Simulation summary

formula, space group, system, theory, remark, result
Mg3NiO4, Pm-3m, -, "r²SCAN+U with the gap of HSE06, with independent particles", -, film's extinction coefficient k at 248 nm 0.00; film's refractive index n at 248 nm 2.20
AgCd2AlS4, I-4, -, perturbation theory (r²SCAN), -, "electronic permittivity, as AMSET was given it 5.4"
BaGa2GeS6 (BGGS), P1, "bands: hse06, direction: fastest, kelvin: 300, field: 100, length: 50, alpha: 0.69", "ensemble Monte Carlo (on r²SCAN's valleys corrected by HSE06, with an input set by hand)", "with an input chosen by hand, still rising where the simulation ends", maximum drift velocity of electrons 0.91 10⁷ cm/s
YPt5Al2, I4/mmm, -, r2SCAN, -, calculated band gap 0.00 eV